Computed values

* monoclinic Co4MgO8 (C2/m): r2SCAN+U d_NN(Co–O) 1.85 Å, d_NN(Mg–O) 2.12 Å
* WNi4Pt4 (I4/mmm): r2SCAN meta-GGA minimum Ni–Ni interatomic distance 2.58 Å, minimum Pt–Pt interatomic distance 2.66 Å, d_NN(W–Pt) 2.66 Å
* hexagonal In3RhMg3Ge2 (P-62m): r2SCAN meta-GGA d_NN(Rh–In) 2.71 Å, d_NN(In–Ge) 2.77 Å, d_NN(Mg–Rh) 2.81 Å
* trigonal ordered ZrPd2Ga0.5Al0.5 (P-3m1): r2SCAN meta-GGA d_NN(Pd–Al) 2.58 Å, d_NN(Pd–Ga) 2.59 Å, d_NN(Zr–Pd) 2.84 Å
* triclinic C16H14N2S3 (P-1): r2SCAN+rVV10 d_NN(C–H) 1.08 Å, d_NN(C–N) 1.34 Å, minimum C–C interatomic distance 1.37 Å, d_NN(C–S) 1.71 Å
* C12H44Cl12In2N6O4 (P-1): r2SCAN+rVV10 d_NN(H–O) 0.97 Å, d_NN(N–H) 1.03 Å, d_NN(H–C) 1.09 Å, d_NN(H–Cl) 2.13 Å, d_NN(In–Cl) 2.51 Å
* monoclinic MnFe2P3O12 (Pm): r2SCAN+U d_NN(P–O) 1.51 Å, d_NN(Mn–O) 1.86 Å, d_NN(Fe–O) 1.91 Å
* orthorhombic PaMnBa2S5 (Cmc21): r2SCAN+rVV10 d_NN(Mn–S) 2.32 Å, d_NN(Pa–S) 2.66 Å, d_NN(Ba–S) 3.07 Å
* triclinic PdAmI4O12 (P1): r2SCAN meta-GGA d_NN(I–O) 1.81 Å, d_NN(Pd–O) 2.08 Å, d_NN(Am–O) 2.44 Å
* trigonal PuCoAgCl6 (P-31c): r2SCAN+U d_NN(Co–Cl) 2.47 Å, d_NN(Pu–Cl) 2.73 Å, d_NN(Ag–Cl) 2.78 Å
* double perovskite YBa2SbO6: r2SCAN meta-GGA d_NN(Sb–O) 1.99 Å, d_NN(Y–O) 2.23 Å, d_NN(Ba–O) 2.98 Å
* tetragonal GaZrSc2C (P4/mmm): r2SCAN meta-GGA d_NN(Sc–C) 2.22 Å, d_NN(Zr–C) 2.26 Å, d_NN(Zr–Ga) 3.14 Å
* monoclinic UCaNa2O4 (P2/m): r2SCAN+U d_NN(U–O) 2.18 Å, d_NN(Ca–O) 2.36 Å, d_NN(Na–O) 2.43 Å
* tetragonal CeSbS (P4/nmm): r2SCAN+rVV10 d_NN(Ce–S) 2.86 Å, minimum Sb–Sb interatomic distance 2.93 Å
* Cu2Mn3V(PO4)6 (P1): r2SCAN+U d_NN(P–O) 1.49 Å, d_NN(Mn–O) 1.83 Å, d_NN(V–O) 1.84 Å, d_NN(Cu–O) 1.94 Å
* orthorhombic Bi2MgCaNa2 (Pmc21): r2SCAN+rVV10 d_NN(Mg–Bi) 2.90 Å, d_NN(Na–Bi) 3.12 Å, d_NN(Ca–Bi) 3.22 Å